Computed values

Task: estimate the DFT-r2SCAN result for CoNi2Pd3 (Pmmn).
Answer: n(Co 3d) per atom summed over filled states 7.6, band center ε_3d − EF of occupied Co states -2.86 eV, n(Ni 3d) per atom summed over filled states 8.7, band center ε_3d − EF of occupied Ni states -2.13 eV, n(Pd 4d) per atom summed over filled states 9.3 and band center ε_4d − EF of occupied Pd states -3.29 eV

Q: What does DFT-r2SCAN give for La6IO12 (R-3)?
A: The n(O 2p) per atom summed over filled states is 4.8 and the band center ε_2p − E_VBM of occupied O states is -2.99 eV.

Q: What does r2SCAN+rVV10 give for C16H12CoN8 (P-1)?
A: The n(H 1s) per atom summed over filled states is 0.6 and the band center ε_1s − E_VBM of occupied H states is -6.92 eV.

Q: What does DFT-r2SCAN give for Li3Ce2USe6 (C2/m)?
A: The n(Se 4p) per atom summed over filled states is 4.7 and the band center ε_4p − E_VBM of occupied Se states is -3.19 eV.

Q: What does DFT-r2SCAN give for Ce2RuRh3P4 (P-4m2)?
A: The n(Rh 4d) per atom summed over filled states is 8.2, the band center ε_4d − EF of occupied Rh states is -3.59 eV, the n(P 3p) per atom summed over filled states is 3.4 and the band center ε_3p − EF of occupied P states is -4.67 eV.

Q: What does DFT-r2SCAN give for Sr5TaN4F2 (Amm2)?
A: The n(Ta 5d) per atom summed over filled states is 2.9, the band center ε_5d − E_VBM of occupied Ta states is -3.95 eV, the n(N 2p) per atom summed over filled states is 4.6, the band center ε_2p − E_VBM of occupied N states is -3.05 eV, the n(F 2p) per atom summed over filled states is 5.8 and the band center ε_2p − E_VBM of occupied F states is -7.65 eV.

Task: estimate the r2SCAN+U+rVV10 result for TlMnGeCl6 (P312).
Answer: n(Tl 6s) per atom summed over filled states 2.0, band center ε_6s − E_VBM of occupied Tl states -3.94 eV, n(Tl 6p) per atom summed over filled states 0.7, n(Mn 3d) per atom summed over filled states 5.2, band center ε_3d − E_VBM of occupied Mn states -3.63 eV and n(Ge 4s) per atom summed over filled states 1.6

Task: estimate the DFT-r2SCAN result for CrMnFeGe (I-4m2).
Answer: n(Ge 4s) per atom summed over filled states 1.4, band center ε_4s − EF of occupied Ge states -9.68 eV, n(Ge 4p) per atom summed over filled states 3.5 and band center ε_4p − EF of occupied Ge states -4.00 eV

Task: estimate the r2SCAN+U result for MnRhSbO6 (C2/c).
Answer: n(Mn 3d) per atom summed over filled states 4.9, band center ε_3d − EF of occupied Mn states -3.97 eV, n(Rh 4d) per atom summed over filled states 7.0, band center ε_4d − EF of occupied Rh states -3.32 eV, n(Sb 5s) per atom summed over filled states 0.7 and band center ε_5s − EF of occupied Sb states -8.70 eV

Q: What does r2SCAN+rVV10 give for PuNCl (R-3m)?
A: The n(Pu 6d) per atom summed over filled states is 1.6, the band center ε_6d − E_VBM of occupied Pu states is -3.39 eV, the n(Pu 5f) per atom summed over filled states is 4.9, the band center ε_5f − E_VBM of occupied Pu states is -1.29 eV, the n(N 2p) per atom summed over filled states is 3.7 and the band center ε_2p − E_VBM of occupied N states is -2.62 eV.

Q: What does r2SCAN+rVV10 give for Cs6YS4 (P63mc)?
A: The n(Cs 5p) per atom summed over filled states is 5.9, the band center ε_5p − E_VBM of occupied Cs states is -10.81 eV, the n(Y 4d) per atom summed over filled states is 1.9, the n(S 3p) per atom summed over filled states is 5.2 and the band center ε_3p − E_VBM of occupied S states is -3.46 eV.

Task: estimate the r2SCAN+U result for Ag3CoF7 (P1).
Answer: n(Ag 4d) per atom summed over filled states 9.7, band center ε_4d − E_VBM of occupied Ag states -1.72 eV, n(Co 3d) per atom summed over filled states 6.6, band center ε_3d − E_VBM of occupied Co states -5.58 eV, n(F 2p) per atom summed over filled states 5.7 and band center ε_2p − E_VBM of occupied F states -4.02 eV

Q: What does DFT-r2SCAN give for CsEu2F7 (C2/m)?
A: The n(F 2p) per atom summed over filled states is 5.6 and the band center ε_2p − E_VBM of occupied F states is -2.64 eV.

Q: What does r2SCAN+rVV10 give for BaSrCu (Pm)?
A: The n(Ba 5p) per atom summed over filled states is 6.0, the band center ε_5p − EF of occupied Ba states is -14.46 eV, the n(Cu 3d) per atom summed over filled states is 9.9 and the band center ε_3d − EF of occupied Cu states is -3.03 eV.

Q: What does DFT-r2SCAN give for KCr4VSe8 (P-1)?
A: The n(K 3p) per atom summed over filled states is 6.0, the band center ε_3p − E_VBM of occupied K states is -14.74 eV, the n(Cr 3d) per atom summed over filled states is 4.7, the band center ε_3d − E_VBM of occupied Cr states is -2.47 eV, the n(V 3d) per atom summed over filled states is 3.7 and the band center ε_3d − E_VBM of occupied V states is -1.86 eV.

Q: What does DFT-r2SCAN give for Sr3YbRhO6 (R-3c)?
A: The n(O 2p) per atom summed over filled states is 5.1 and the band center ε_2p − E_VBM of occupied O states is -2.92 eV.

Task: estimate the DFT-r2SCAN result for Ca5MoN5 (Pbcm).
Answer: n(Mo 4d) per atom summed over filled states 3.9, band center ε_4d − E_VBM of occupied Mo states -5.67 eV, n(N 2p) per atom summed over filled states 4.5 and band center ε_2p − E_VBM of occupied N states -3.78 eV

Task: estimate the DFT-r2SCAN result for URuSi (Pnma).
Answer: n(U 6d) per atom summed over filled states 2.9, band center ε_6d − EF of occupied U states -2.87 eV, n(U 5f) per atom summed over filled states 2.9, band center ε_5f − EF of occupied U states -0.80 eV, n(Ru 4d) per atom summed over filled states 7.3 and band center ε_4d − EF of occupied Ru states -2.80 eV

Q: What does DFT-r2SCAN give for Ba3BiHf2O9 (P-3m1)?
A: The n(Ba 5p) per atom summed over filled states is 5.9, the band center ε_5p − E_VBM of occupied Ba states is -12.28 eV, the n(Bi 6s) per atom summed over filled states is 1.4, the band center ε_6s − E_VBM of occupied Bi states is -8.77 eV, the n(Bi 6p) per atom summed over filled states is 1.2 and the band center ε_6p − E_VBM of occupied Bi states is -5.24 eV.

Task: estimate the r2SCAN+rVV10 result for CaAg2F6 (P-1).
Answer: n(Ag 4d) per atom summed over filled states 9.3, band center ε_4d − E_VBM of occupied Ag states -2.13 eV, n(F 2p) per atom summed over filled states 5.7 and band center ε_2p − E_VBM of occupied F states -3.04 eV

Task: estimate the r2SCAN+rVV10 result for Tl2MnSiS4 (P-1).
Answer: n(S 3p) per atom summed over filled states 4.7 and band center ε_3p − E_VBM of occupied S states -2.67 eV

Q: What does DFT-r2SCAN give for CrMnRuGe (I-4m2)?
A: The n(Ge 4s) per atom summed over filled states is 1.4, the band center ε_4s − EF of occupied Ge states is -9.71 eV, the n(Ge 4p) per atom summed over filled states is 3.1 and the band center ε_4p − EF of occupied Ge states is -4.10 eV.

Q: What does DFT-r2SCAN give for CePt (Cmcm)?
A: The n(Ce 5d) per atom summed over filled states is 2.1, the band center ε_5d − EF of occupied Ce states is -2.74 eV, the n(Ce 4f) per atom summed over filled states is 1.2, the band center ε_4f − EF of occupied Ce states is -0.37 eV, the n(Pt 5d) per atom summed over filled states is 8.9 and the band center ε_5d − EF of occupied Pt states is -3.50 eV.

Task: estimate the DFT-r2SCAN result for BaBiF6 (P42/mcm).
Answer: n(Ba 5p) per atom summed over filled states 5.9, band center ε_5p − E_VBM of occupied Ba states -10.25 eV, n(Bi 6s) per atom summed over filled states 1.5, band center ε_6s − E_VBM of occupied Bi states -7.78 eV, n(Bi 6p) per atom summed over filled states 0.9 and band center ε_6p − E_VBM of occupied Bi states -4.76 eV

Q: What does DFT-r2SCAN give for LaCu2PuO2Se2 (P4mm)?
A: The n(Pu 6d) per atom summed over filled states is 1.3, the band center ε_6d − E_VBM of occupied Pu states is -4.88 eV, the n(Pu 5f) per atom summed over filled states is 5.3, the band center ε_5f − E_VBM of occupied Pu states is -1.05 eV, the n(O 2p) per atom summed over filled states is 4.7 and the band center ε_2p − E_VBM of occupied O states is -4.66 eV.

Q: What does r2SCAN+rVV10 give for Ba3PS (P21/m)?
A: The n(Ba 5p) per atom summed over filled states is 6.0, the band center ε_5p − E_VBM of occupied Ba states is -13.81 eV, the n(P 3p) per atom summed over filled states is 5.0, the band center ε_3p − E_VBM of occupied P states is -1.33 eV, the n(S 3p) per atom summed over filled states is 5.4 and the band center ε_3p − E_VBM of occupied S states is -3.20 eV.

Task: estimate the DFT-r2SCAN result for La5Ag2Sb (I4/mcm).
Answer: n(Sb 5s) per atom summed over filled states 1.5, band center ε_5s − EF of occupied Sb states -9.44 eV, n(Sb 5p) per atom summed over filled states 3.7 and band center ε_5p − EF of occupied Sb states -2.75 eV

Task: estimate the r2SCAN+rVV10 result for YbGa2Se4 (Cccm).
Answer: n(Yb 4f) per atom summed over filled states 13.9

Task: estimate the r2SCAN+rVV10 result for Rb8I4Br3 (C2/m).
Answer: n(Rb 4p) per atom summed over filled states 6.0, band center ε_4p − E_VBM of occupied Rb states -12.98 eV, n(I 5p) per atom summed over filled states 5.8, band center ε_5p − E_VBM of occupied I states -4.09 eV, n(Br 4p) per atom summed over filled states 5.8 and band center ε_4p − E_VBM of occupied Br states -4.40 eV

Q: What does DFT-r2SCAN give for La5V3O7S6 (Pmmn)?
A: The n(O 2p) per atom summed over filled states is 4.7, the band center ε_2p − EF of occupied O states is -4.38 eV, the n(S 3p) per atom summed over filled states is 4.7 and the band center ε_3p − EF of occupied S states is -3.25 eV.

Q: What does DFT-r2SCAN give for NiAs2O (C2/m)?
A: The n(O 2p) per atom summed over filled states is 5.0 and the band center ε_2p − EF of occupied O states is -4.19 eV.

Task: estimate the DFT-r2SCAN result for K2CoTe3O12 (R-3m).
Answer: n(K 3p) per atom summed over filled states 6.0, band center ε_3p − E_VBM of occupied K states -11.98 eV, n(Co 3d) per atom summed over filled states 6.9, band center ε_3d − E_VBM of occupied Co states -2.91 eV, n(Te 5s) per atom summed over filled states 0.7 and band center ε_5s − E_VBM of occupied Te states -10.47 eV